crystal; symmetry; case; functional; remark; result
Ti4NiGaN2; P-6m2; -; DFT-PBEsol; -; average volume per atom 12.1 A^3/atom
Ruddlesden–Popper SRO327; I4/mmm; -2.4% isotropic strain within the (001) plane; DFT-r2SCAN; -; perpendicular strain ε⊥ along the (001) normal 1.728 %
Cu3As2O8; P-1; -; r2SCAN+rVV10; not the ground state; theoretical band gap 0.87 eV
BaGe3Te4; Pm; -; DFT-PBEsol; -; "lowest photon energy hν with α ≥ 10 μm⁻¹ 0.944 eV; R at 589 nm 53.42 %; refractive index at a wavelength of 589 nm 3.983; k at 589 nm 3.061; refractive index at a wavelength of 193 nm 1.180; k at 193 nm 1.973"